Calculated properties

hybrid DFT (HSE06) gives tin-site lithium (LiSn) in Pb3Se2SnTe2 in P4mm, No. 99 (substitution level 1/4) (remark: doubtful: it includes the strain energy of another functional's geometry) an energy of substitution of -1.0 eV.